Formula, Space group, Case, Functional, Result
Ba5 Nb2 O10(110) slab, Cmc21, "outermost layer half a plane of Ba4O2, subsurface O, from the bulk band edges", HSE06 hybrid DFT, electron affinity 0.7 eV
yavapaiite-type BaGe(PO4)2, -, H_i, DD-RSH-CAM, transition level above valence band (+1/-1) 6.47 eV; transition level below conduction band (+1/-1) 2.62 eV